Simulation summary

Compound & Space group & System & Theory & Electron affinity [eV] & experiment \\
\hline
(10$\bar{1}$0) wurtzite InSb surface & #186 & 12.1 Å film & WC & 4.02 & InSb (zincblende, F-43m): electron affinity = 4.69 eV (300 K) \\